Simulation summary

DFT-HSE06 run on PdTeSe4 in P2/m finished: average volume per atom = 23.6 Å3/atom
OFR2 run on cubic RuGaGe (ruthenium gallium germanide) in #216 finished: density of states within about 0.2 eV of the Fermi energy = 0.562 states/eV per atom, average band velocity magnitude at EF = 6.968 10⁵ m/s
DFT-HSE06 run on BaCaZnIn in F-43m (remark: doubtful: it includes the strain energy of another functional's geometry) finished: enthalpy of formation = -0.31 eV atom⁻¹
HSE03 run on rhombohedral YB (yttrium boride) in #166 finished: average volume per atom = 17.2 Å3/atom
DFT (LDA) run on monoclinic AlCl2I in #12, lattice fixed to that of GaCl2I finished: lowest zone-center optical phonon frequency (negative if imaginary) = 37.06 cm^-1
DFT-HSE06 run on MgZr2N in C2/m (remark: doubtful) finished: calculated electronic band gap = 0.00 eV
PET-OMAD-S (machine-learned potential) run on stannite Cu2CdGeSe4, (001) in-plane biaxial strain of -3.6%, no out-of-plane cell relaxation finished: elastic strain energy = 28.32 meV/atom, average of the two in-plane principal stresses (tension taken as positive) = -6.080 GPa
DFT-PBEsol run on MgBeSi2As4 in I-4 finished: electron effective mass m* = 0.44 m_0
DFT-r2SCAN run on orthorhombic Ba2YAlO5 (barium yttrium aluminum oxide) in #74, lattice fixed to that of Ba2InAlO5 finished: average nearest-neighbour interatomic distance = 2.079 Å, average nearest-neighbor distance at the 6-coordinate Y site = 2.213 Å
DFT-r2SCAN run on wurtzite-derived Mg2SbN3 in #36 finished: lowest zone-center optical phonon frequency (negative if imaginary) = 139.3 cm^-1, lattice thermal conductivity (κxx + κyy + κzz)/3 at 300 K = 42.44 W/m-K, average κL at 300 K (isotopically pure) = 44.03 W/m-K
DFT-PBEsol run on Ag2CdSnSe4 in I-42m, +4.5% biaxial strain in the (110) plane, other dimensions held (remark: without LO-TO splitting) finished: maximum zone-center phonon frequency (no LO-TO splitting) = 199 cm^-1
DFT-r2SCAN run on tetragonal ordered Ta2Ge0.5Si0.5 in #97, lattice fixed to that of Hf4GeSi finished: electrical resistivity at 300 K = 71.7 μΩ-cm